First-principles data

rev-vdW-DF2 on r2SCAN+rVV10 geometries run on glassy GeS2, one CO molecule (remark: not checked against measurements; a learned potential made the glass; in some cells the barrier is only a lower bound for its path, or one of the path's saddles is unconfirmed, so the barrier may be too low) finished: activation energy for permeation, from the gas phase to the top of the easiest path through the glass (median of 5 cells) = 0.47 eV, median diffusion activation energy ED (5 cells, maximum along the most favourable pathway through the glass, measured from the most stable site) = 0.72 eV
HSE06 on r2SCAN geometries run on indium gallium oxide (amorphous, 1 In per 1 Ga), O atom (bonded to 2 In and 1 Ga; 3.13 Å from the defect) at an O vacancy (charge 0; the missing O was bonded to 3 In and 1 Ga; nearest metals In at 1.6 Å, In at 2.0 Å, Ga at 2.4 Å, In at 2.4 Å and In at 3.7 Å) (remark: such values missed their lab check; a learned potential made the glass) finished: ¹⁷O quadrupole coupling C_Q (eQV_zz/h) = 4.93 MHz
ωB97M-V/SMD//B3LYP-D4 with 12 explicit outer waters run on reaction [Mo(OH)4(H2O)2] + H4SiO4 ⇌ [Mo(H3SiO4)(OH)3(H2O)] + 2 H2O in aqueous solution, ligand, in any protonation state: silicate (remark: not checked against measurements, and ωB97M-V/SMD's mean absolute error on binding constants is 2.5 log units) finished: log K at 25 °C = 0.1, standard Gibbs free energy change for the reaction at 25 °C = -0.8 kJ mol⁻¹
r2SCAN on HSE06 geometries run on c-BN, Mg_{B}–Mg_{B} complex, charge -1, spin 1/2, about C2v symmetry, nucleus: N with 2 B at 1.46 Å and 2 Mg at 1.86 Å, with the most spin (remark: in a test radical the isotropic part was over 25% off the all-electron value) finished: isotropic ¹⁴N hfcc = 28.1 MHz, dipolar hyperfine coupling T of ¹⁴N (A∥ = A_iso + 2T) = 26.1 MHz